At the PBEsol level, BiGe2S8Sb3 (space group C222) shows a calculated band gap of 0.00 eV. According to r2SCAN, Cu4Nb2TaTi (space group P4mm) has a V/N of 14.8 A^3/atom. At the HSE06@PBE level, Al3B4N7 (space group Cm) (at 8 GPa) shows a calculated band gap of 3.44 eV. According to PET-OMat-S (machine-learned potential), Cu4Fe3Pd3Pt2 (space group P2/m) (remark: not the ground state) has a V/N of 13.6 A^3/atom. According to GFN1-xTB (tight binding), MoSSe (space group Cm) (-2.4% biaxial strain in the (100) plane) has an orientationally averaged effective hole mass (harmonic average) of 1.590 m_0. According to r²SCAN+SOC, Rb2PdAgF6 (space group Fm-3m) (remark: doubtful: it includes the strain energy of another functional's geometry) has a formation enthalpy of -2.12 eV/atom. According to PET-OMat-S (machine-learned potential), MgPb (space group Pmma) (-1% uniaxial strain along [010]) has a V/N of 26.4 A^3/atom. According to r2SCAN, AuPdSn8 (space group C222) (+2% biaxial strain in the (001) plane) has a DOS within ~0.2 eV of EF of 0.417 states/eV per atom and an average of the two in-plane principal stresses (tension taken as positive) of 1.738 GPa. At the PBEsol level, a sheet of In2Ga2SSe3 (+0.75% biaxial strain in its plane) shows an effective mass of electrons of 0.19 m_0. At the PBEsol level, In2GeSiO7 (space group Cm) (-2.25% biaxial strain in the (001) plane, other dimensions held) shows an orientationally averaged effective hole mass (harmonic average) of 1.978 m_0 and an average of the two in-plane principal stresses (tension taken as positive) of -6.640 GPa. According to MACE-MPA-0 (machine-learned potential), HfNbO6Pb2 (space group I4mm) has a V/N of 14.5 A^3/atom. According to rVV10, InBN2 (space group P-6m2) has a V/N of 15.7 A^3/atom. According to PBEsol+D3(BJ), elemental selenium (space group C2/m) (at 4.5 GPa) (remark: doubtful) has a DOS within ~0.2 eV of EF of 0.124 states/eV per atom. At the rev-vdW-DF2 level, WZrSe4 (space group Pmn21) shows a V/N of 22.5 A^3/atom. At the RPBE+D3 level, CeZn5 (space group P6/mmm) (+1.2% biaxial strain in the (11-20) plane) (remark: doubtful) shows a DOS within ~0.2 eV of EF of 1.146 states/eV per atom and a spin polarisation in the vicinity of the Fermi level of 60.34 %. According to PBE+SOC, Cu3Pt (space group Pm-3m) has a calculated band gap of 0.00 eV. Experiment gives it a band gap of 0 eV (ordered L1_2, metallic, no gap).